Calculated properties

At the DFT (r2SCAN) level, V_Fe^× in FeGa4 intermetallic (Im-3m) (in the iron-rich limit, using a cell of 25 atoms) shows a defect formation energy of 1.71 eV.
According to AM05, Y_In^× (next to 6 Pd) in YPtPdIn intermetallic (P-3m1) (32-atom host supercell, chemical potentials taken from the elemental phases) (remark: doubtful: it includes the strain energy of another functional's geometry) has a defect formation energy of -0.17 eV.
According to PET-OMat-S (machine-learned potential), V_Mg^× (site 4 of 7) in Mg14NiSn intermetallic (Amm2) (32-atom host supercell, chemical potentials taken from the elemental phases) has a defect formation energy of 0.80 eV.
According to PET-OMat-S (machine-learned potential), V_P^× in tungsten iron phosphide W2Fe3P (P6_3/mmc) (36-atom host supercell, chemical potentials taken from the elemental phases) has a defect formation energy of 3.19 eV.